With HSE03, we obtain for the (0001) surface of C40 TiSi2 in P6222 (4.4 Å film) (remark: doubtful: it includes the strain energy of another functional's geometry) a γ_surf of 1.97 J/m^2. With optB88-vdW, we obtain for the (010) surface of Zr2AlSi2 in C2/c (7.8 Å film) (remark: doubtful: it includes the strain energy of another functional's geometry) a γ_surf of 1.79 J/m^2. With r2SCAN+rVV10, we obtain for the Sn2CdPbTe4 (010) surface in C2/m (6.6 Å film) a γ_surf of 0.50 J/m^2. With LDA, we obtain for the ScNa2O6I (11-20) surface in R-3 (11.0 Å film) (remark: doubtful: it includes the strain energy of another functional's geometry) a γ_surf of 1.54 J/m^2. With HSE06, we obtain for the W3Ta4Ti4 (110) surface in C2/m (8.9 Å film) (remark: doubtful: it includes the strain energy of another functional's geometry) a γ_surf of 2.80 J/m^2. Calculations on the (0001) surface of FeCuO3 in R-3 (13.6 Å film) with LDA+U (remark: not the ground state; doubtful: it includes the strain energy of another functional's geometry) yield a γ_surf of 1.14 J/m^2. With HSE06, we obtain for the NaCl-type BaPo (110) surface (7.5 Å film) a γ_surf of 0.53 J/m^2. Calculations on the K3F2Br (100) surface in Immm (10.7 Å film) with vdW-DF2 (remark: doubtful: it includes the strain energy of another functional's geometry) yield a γ_surf of 0.36 J/m^2. Calculations on the (11-20) surface of LaNi2In in P63/mmc (11.0 Å film) with r2SCAN yield a γ_surf of 1.18 J/m^2. Calculations on the Sn2AuNi2 (11-20) surface in P3m1 (6.4 Å film) with PBEsol yield a γ_surf of 1.13 J/m^2. With PBEsol, we obtain for the Al3CoRhIr (110) surface in P4mm (4.2 Å film) a γ_surf of 2.38 J/m^2. With r2SCAN, we obtain for the beta-Tm2Si2O7 (110) surface (5.3 Å film) (remark: not the ground state) a γ_surf of 1.25 J/m^2. With r2SCAN, we obtain for the IrRu5Ti6 (001) surface in Immm (6.5 Å film) a γ_surf of 2.77 J/m^2. With r2SCAN, we obtain for the Au4RuSc5 (101) surface in P4/mmm (12.9 Å film) a γ_surf of 1.65 J/m^2. Calculations on the NbP2 (110) surface in C2/m (6.0 Å film) with r2SCAN yield a γ_surf of 1.56 J/m^2. Calculations on the AlTi (010) surface in Pmma (5.8 Å film) with r2SCAN yield a γ_surf of 1.70 J/m^2.